r2SCAN meta-GGA predicts that the recoil ejection of F from the surface of (111) face of silicon with one fluorine atom bonded to each outermost atom (F knocked outward at 0° to the surface normal, no atom higher, 1 F-Si bond to the substrate, 1.15 nm² supercell at 0 K) has a bond length d_F–Si to the substrate before the impulse of 1.61 Å and a Bader effective charge of the struck fluorine atom before momentum transfer of -0.84 e.